Mg2SnSiO6 [#9]
functional: rigid-ion Morse (force field)
incompressibility: 126 GPa

Al3BNP3 [#38]
functional: PBEsol
incompressibility: 119 GPa

Al4Sb3As [#215]
functional: SevenNet-0 (machine-learned potential)
incompressibility: 53 GPa

La4Au2CuAgAl12 [#107]
functional: PET-OMat-S (machine-learned potential)
incompressibility: 81 GPa